Calculations on wurtzite magnesium sulfide (wurtzite-type initial configuration) with HSE yield a calculated E$_{g}$^dir of 4.543 eV and a ΔE relative to P63mc of -8.42 meV/atom.
With GW (G0W0 from r2SCAN), we obtain for Ba$_{2}$Mg$_{3}$Sb$_{2}$O$_{2}$ (I4/mmm, no. 139) a calculated E$_{g}$^dir of 1.954 eV.
With RS-DDH, we obtain for Rb$_{3}$SbF$_{6}$ (R3, no. 146) a calculated E$_{g}$^dir of 7.803 eV.
With HSE12s, we obtain for MgHg2STe2 (P3m1) a calculated E$_{g}$^dir of 0.686 eV.